DFT results

## Ir<sub>2</sub>Nb<sub>3</sub>Ru [No. 65]
r²SCAN results
reflectance (450 nm): 63 %
reflectance (550 nm): 60 %
reflectance (633 nm): 55 %
reflectance (650 nm): 53 %

## NaCuC2 [P4/mmm]
r²SCAN shifted to the HSE06 gap results
calculated onset above band gap: 0.72 eV
onset of direct absorption at 10 per μm: 2.90 eV
direct absorption at 589 nm: 0.00 per μm
efficiency of an ideal solar cell 0.5 μm thick by direct absorption: 6.3 %